rVV10 run on ScBN2 in C2/m finished: average Sc-site bond length (3 nearest neighbors) = 2.252 Å